Within HLE16, RbKTiCl6 (space group I-4) (on the lattice of RbKZrCl6) (remark: doubtful) is found to have a hole effective mass mh* harmonically averaged over directions of 4.477 m_e.
Within DFT-PBEsol, CdPb2ZnO4 (space group Imm2) (remark: doubtful) is found to have a hole effective mass mh* harmonically averaged over directions of 1.351 m_e.
monoclinic ordered Mg₀.₅Zn₀.₃₇₅Cd₀.₁₂₅Se (space group C2) (uniaxial strain ε = +1.5% along [001]) was studied in DFT-PBEsol, where its hole effective mass mh* harmonically averaged over directions equals 0.365 m_e, its ΔE vs. the undeformed cell equals 0.845 meV per atom and its uniaxial stress σ (positive in tension) equals 0.750 GPa.
Within mBJ, monoclinic Li₈TeSe₃O₁₆ (space group P2) (remark: doubtful) is found to have a hole effective mass mh* harmonically averaged over directions of 5.744 m_e.
beta-nickel(II) oxalate was studied in DFT-PBEsol (remark: doubtful), where its hole effective mass mh* harmonically averaged over directions equals 1.957 m_e.
Within DFT-PBEsol, monoclinic TiSi₂O₆ (space group C2) ([010] axis strained by +3.6%, remaining dimensions unchanged) is found to have a hole effective mass mh* harmonically averaged over directions of 2.660 m_e, a ΔE vs. the undeformed cell of 2.860 meV per atom and a uniaxial stress σ (positive in tension) of 1.756 GPa.
SrAlGeH (space group P3m1) was studied in DFT-PBEsol, where its hole effective mass mh* harmonically averaged over directions equals 0.663 m_e.
Within mBJ, PbFCl-type lanthanum fluoride sulfide is found to have a hole effective mass mh* harmonically averaged over directions of 1.359 m_e.
Within BLYP+D3, tetragonal CClN (space group I4mm) (remark: doubtful: it relaxed to a cell whose proportions differ from the given one's by over 8%) is found to have a hole effective mass mh* harmonically averaged over directions of 1.512 m_e.
monoclinic C₄H₆ (space group C2/m) (under biaxial strain of -0.75% in the (001) plane) was studied in rVV10, where its hole effective mass mh* harmonically averaged over directions equals 1.261 m_e, its ΔE vs. the undeformed cell equals 0.062 meV per atom and its mean biaxial stress (tension positive) equals -0.152 GPa.
Within mTASK, monoclinic ScAgSe₂ (scandium silver selenide) (space group C2/m) is found to have a hole effective mass mh* harmonically averaged over directions of 0.380 m_e.
rhombohedral Pb₄SrTe₅ (lead strontium telluride) (space group R3̄m) (under biaxial strain of +1.6% in the (0001) plane) was studied in DFT-PBEsol, where its hole effective mass mh* harmonically averaged over directions equals 0.173 m_e, its ΔE vs. the undeformed cell equals 3.022 meV per atom and its mean biaxial stress (tension positive) equals 0.884 GPa.